r²SCAN predicts that CrMn2Pd (space group I4/mmm) has a largest atomic moment of 3.96 μB, a magnetisation of 0.89 T, a size of the spin polarisation at Fermi level of 8 % and a lead of parallel spins over the best other order of -541 meV per magnetic atom.